First-principles data

r²SCAN predicts that V$_{6}$BP$_{2}$ [P$\bar{6}$2m] has a reflectance at 450 nm of 54 %, a reflectance at 550 nm of 57 %, a reflectance at 633 nm of 61 % and a reflectance at 650 nm of 62 %.
r²SCAN gives Mn$_{2}$FeB$_{2}$ [Cmmm] a reflectance at 450 nm of 49 %, a reflectance at 550 nm of 55 %, a reflectance at 633 nm of 60 % and a reflectance at 650 nm of 61 %.
r²SCAN gives Y2Mg3Rh2 [C2/m] a reflectance at 450 nm of 53 %, a reflectance at 550 nm of 54 %, a reflectance at 633 nm of 56 % and a reflectance at 650 nm of 57 %.
r²SCAN gives MgRuRhSi [F$\bar{4}$3m] a reflectance at 450 nm of 41 %, a reflectance at 550 nm of 44 %, a reflectance at 633 nm of 41 % and a reflectance at 650 nm of 40 %.
r²SCAN predicts that LaAg2In [Fm-3m] has a reflectance at 450 nm of 35 %, a reflectance at 550 nm of 57 %, a reflectance at 633 nm of 67 % and a reflectance at 650 nm of 68 %.
r²SCAN predicts that Pd$_{5}$Zn$_{3}$ [Pbam] has a reflectance at 450 nm of 57 %, a reflectance at 550 nm of 60 %, a reflectance at 633 nm of 63 % and a reflectance at 650 nm of 64 %.
r²SCAN predicts that Nb14PdPt [Cmmm] has a reflectance at 450 nm of 55 %, a reflectance at 550 nm of 65 %, a reflectance at 633 nm of 67 % and a reflectance at 650 nm of 67 %.
r²SCAN predicts that Ba2SrAg3 [P4/mmm] has a reflectance at 450 nm of 50 %, a reflectance at 550 nm of 38 %, a reflectance at 633 nm of 30 % and a reflectance at 650 nm of 29 %.
r²SCAN predicts that Sc$_{3}$NiZn$_{2}$ [P4/mmm] has a reflectance at 450 nm of 42 %, a reflectance at 550 nm of 42 %, a reflectance at 633 nm of 41 % and a reflectance at 650 nm of 40 %.
r²SCAN gives BaMgPdAl [R3m] a reflectance at 450 nm of 27 %, a reflectance at 550 nm of 60 %, a reflectance at 633 nm of 67 % and a reflectance at 650 nm of 67 %.
r²SCAN gives ZrPdSi [P2$_{1}$/m] a reflectance at 450 nm of 49 %, a reflectance at 550 nm of 53 %, a reflectance at 633 nm of 54 % and a reflectance at 650 nm of 54 %.
r²SCAN predicts that Y$_{2}$RuRhAl [Imm2] has a reflectance at 450 nm of 51 %, a reflectance at 550 nm of 47 %, a reflectance at 633 nm of 50 % and a reflectance at 650 nm of 51 %.
r²SCAN predicts that La$_{2}$Ga$_{2}$Ge [C2/m] has a reflectance at 450 nm of 47 %, a reflectance at 550 nm of 47 %, a reflectance at 633 nm of 49 % and a reflectance at 650 nm of 50 %.
r²SCAN gives Tb$_{2}$Ni$_{2}$Al [Immm] a reflectance at 450 nm of 55 %, a reflectance at 550 nm of 56 %, a reflectance at 633 nm of 55 % and a reflectance at 650 nm of 56 %.
r2SCAN+U predicts that Zn3Cr3O8 [R-3m] has a reflectance at 450 nm of 15 %, a reflectance at 550 nm of 13 %, a reflectance at 633 nm of 12 % and a reflectance at 650 nm of 12 %.
r2SCAN+rVV10 predicts that La$_{4}$TeS$_{3}$ [P6$_{3}$/mmc] has a reflectance at 450 nm of 20 %, a reflectance at 550 nm of 13 %, a reflectance at 633 nm of 53 % and a reflectance at 650 nm of 58 %.
r²SCAN gives CaPdZnSi$_{2}$ [I$\bar{4}$m2] a reflectance at 450 nm of 42 %, a reflectance at 550 nm of 38 %, a reflectance at 633 nm of 38 % and a reflectance at 650 nm of 37 %.
r²SCAN gives W5RuIr4 [P4/mmm] a reflectance at 450 nm of 61 %, a reflectance at 550 nm of 56 %, a reflectance at 633 nm of 57 % and a reflectance at 650 nm of 57 %.
r²SCAN predicts that FeRuSi$_{2}$ [P4/mmm] has a reflectance at 450 nm of 44 %, a reflectance at 550 nm of 44 %, a reflectance at 633 nm of 42 % and a reflectance at 650 nm of 41 %.
r²SCAN gives MoRh$_{2}$Zn$_{2}$ [Cmmm] a reflectance at 450 nm of 63 %, a reflectance at 550 nm of 69 %, a reflectance at 633 nm of 65 % and a reflectance at 650 nm of 64 %.
r²SCAN gives VMnFe$_{4}$Si$_{2}$ [R$\bar{3}$m] a reflectance at 450 nm of 61 %, a reflectance at 550 nm of 56 %, a reflectance at 633 nm of 56 % and a reflectance at 650 nm of 55 %.
r²SCAN predicts that Sc6SnS4 [Cmcm] has a reflectance at 450 nm of 37 %, a reflectance at 550 nm of 39 %, a reflectance at 633 nm of 58 % and a reflectance at 650 nm of 60 %.
r²SCAN gives LaRuRh$_{2}$B [P4/mmm] a reflectance at 450 nm of 54 %, a reflectance at 550 nm of 50 %, a reflectance at 633 nm of 46 % and a reflectance at 650 nm of 46 %.
r²SCAN predicts that In$_{3}$Sn$_{2}$ [Immm] has a reflectance at 450 nm of 88 %, a reflectance at 550 nm of 84 %, a reflectance at 633 nm of 84 % and a reflectance at 650 nm of 85 %.